A free-standing 1.24 nm thick (111) film of TiSi2 in Fddd (with a the shortest axis and c the longest, 20 atomic layers, both faces Si-terminated and cut 0.28 Å above the next Si layer, with 4.4 F atoms/nm² adsorbed in an ordered layer on the top face) was studied in PBEsol on rescaled r2SCAN geometries, where its electronic density of states D(EF) per atom of the conducting material equals 0.513 states/(eV atom).

Within PBEsol on rescaled r2SCAN geometries, a freestanding 4.09 nm (110) film of tungsten disilicide in I4/mmm (18 atomic layers) is found to have a DOS at EF of 0.209 states/(eV atom).

Randomly placed Ta atoms on Ru sites in Ru in P63/mmc (3.1 per 100 lattice sites) was studied in DFT-PBEsol, where its DOS at EF equals 0.81 states/(eV atom).

Hf randomly substituted for Al in nickel monoaluminide in Pm-3m (11.8 per 100 lattice sites, or 24% of the Al sites) was studied in r2SCAN on PBEsol geometries (remark: not fully relaxed), where its DOS at EF equals 0.44 states/(eV atom).

A free-standing [100] nanowire (d = 0.47 nm) of Al3 Hf1 in I4/mmm (D022 structure, 4 atoms per repeat, as Al3Hf) was studied in DFT-r2SCAN (remark: magnetic here, unlike the bulk, perhaps spuriously; functionals differ widely on its moments; another spin state competes), where its DOS at EF equals 0.438 states/(eV atom).

Pd randomly substituted for Mo in molybdenum in Im-3m (3.0 per 100 lattice sites) was studied in LDA on PBEsol geometries, where its DOS at EF equals 0.63 states/(eV atom).

Within DFT-PBEsol, Cu randomly substituted for W in tungsten in Im-3m (3.0 per 100 lattice sites) is found to have a DOS at EF of 0.48 states/(eV atom).

Within DFT-r2SCAN, a freestanding 0.36 nm (101) film of Al3 Ru2 in I4/mmm (6 atomic layers, both faces Al-terminated and cut 0.58 Å above the next Al layer) (remark: partly reconstructed from the ideal cut) is found to have a DOS at EF of 0.345 states/(eV atom).

Within PBEsol on rescaled r2SCAN geometries, a free-standing [100] nanowire (d = 0.56 nm) of Al1 Mo3 in Pm-3n (8 atoms per repeat, as Al2Mo6) is found to have a DOS at EF of 0.706 states/(eV atom).

A free-standing [100] nanowire (d = 0.93 nm) of zirconium disilicide in Cmcm (15 atoms per repeat, as Zr5Si10) was studied in PBEsol on rescaled r2SCAN geometries (remark: partly reconstructed from the ideal cut; its moments gain little, and may vanish with more k-points), where its DOS at EF equals 0.540 states/(eV atom).

A random distribution of copper vacancies in Al3 Cu2 in P-3m1 (6.0 per 100 lattice sites, or 15% of the Cu sites) was studied in LDA on PBEsol geometries, where its DOS at EF equals 0.26 states/(eV atom).

Within DFT-PBEsol, a free-standing [111] nanowire (d = 0.56 nm) of nickel in Fm-3m (14 atoms per repeat) (remark: a lower magnetic state may have been missed) is found to have a DOS at EF of 2.61 states/(eV atom).